GaI₂ [Cm] / DSH / calculated band gap 3.70 eV
delta-K₃AlF₆, ε_biax = -2% in the (001) plane / HSE06 hybrid DFT / calculated band gap 8.74 eV
LaCu2BiO2Se2 [Cmm2], on the lattice of LaCu2BiO2Te2 / M05 / calculated band gap 2.07 eV
Ga₅N₂Sb₃ [R3m] / mTASK / calculated band gap 0.00 eV
NdScAs [I4/mmm] / HSE06 hybrid DFT / calculated band gap 0.00 eV
CoPt₃GeSi₃ [Pm] / TPSS / calculated band gap 0.00 eV
Sc2C [P-3m1], at 16 GPa / r2SCAN meta-GGA / calculated band gap 0.00 eV
Mo3Se4Te2 [P-6m2] / rev-vdW-DF2 / calculated band gap 0.58 eV